Computed values

Crystal & Symmetry & System & Theory & Remark & Result \\
\hline
Hg$_{2}$SSe(11$\bar{2}$0) surface & P3m1 & slab thickness = 8.5 Å & PET-MAD-S 1.6 (machine-learned potential) & - & surface energy γ 0.2 J m-2 \\
CoAl2 & P2/m & (001) surface, 6.3 Å film & RPBE & doubtful: it includes the strain energy of another functional's geometry & surface energy γ 1.6 J m-2 \\
hexagonal gadolinium(III) oxide(0001) surface & P$\bar{3}$m1 & slab thickness = 11.7 Å & DFT-PBEsol & - & ionization potential (IP) 5.9 eV \\
Zn2Cd2SSeTe2 & Pmm2 & - & DFT-PBEsol & - & m$_{e}$* 0.08 m₀ \\
GeHfN$_{2}$O(010) surface & Cc & slab thickness = 6.2 Å & DFT-PBE & - & ionization potential (IP) 5.0 eV \\
In3Ga2P3As2 & Imm2 & (100) surface, 8.3 Å film & DFT-PBE & - & CBM depth below vacuum 4.0 eV \\
Pb$_{2}$SSe & P3m1 & neutral S on the Se site, vs. pure elements, 36 atoms/cell & DFT-PBEsol & - & formation energy -0.1 eV \\
Bi$_{2}$NbTa(010) surface & Imm2 & slab thickness = 5.8 Å & DFT-PBE & - & nearest-neighbor distance averaged over all atoms 2.875 Å; z$_{max}$ − z$_{min}$ of the slab's atomic positions 4.940 Å; shortest nearest-neighbor distance 2.734 Å \\